Within MACE-MPA-0 (machine-learned potential), an atomically thin sheet of Te2Ti in P6_3mc (1 layer) (remark: doubtful: it includes the strain energy of another functional's geometry) is found to have an energy of formation of -0.71 eV/atom.
MoW5Ir4Ni2 in Cm was studied in MACE-MPA-0 (machine-learned potential), where its energy of formation equals -0.05 eV/atom.
Within r2SCAN+D3(BJ), GeSSe in Pc is found to have an energy of formation of -0.37 eV/atom.
Y3PSb2 in I4/mmm was studied in DFT-r2SCAN, where its energy of formation equals -1.51 eV/atom.
In2PdSn4Sr2 in I4/mmm was studied in r2SCAN+D3(BJ)-ATM, where its energy of formation equals -0.48 eV/atom.
Within vdW-DF3-opt1, InGeTe3 in P21/m (remark: doubtful: it includes the strain energy of another functional's geometry) is found to have an energy of formation of -0.09 eV/atom.
Within r2SCAN+D3(BJ), Ca5O6Zn in C2/m is found to have an energy of formation of -2.97 eV/atom.
Within SevenNet-0 (machine-learned potential), ClFH4K6 in C2/m is found to have an energy of formation of -0.88 eV/atom.